Crystal  Space group  Case  Functional  Result
FeCo2Rh  C2/m, monoclinic  -  v2-sregTM  net magnetic moment μ 1.73 Bohr magnetons per atom
YAlCO  P63mc, hexagonal  -  PBEsol  static relative permittivity 18.6
V5MoSi2  P-4m2, tetragonal  -  LDA  density of states within about 0.2 eV of the Fermi energy 1.256 states/eV per atom
C12O12Ru4S4  I-43m, cubic  at 3 GPa  HSE06  calculated energy band gap 3.51 eV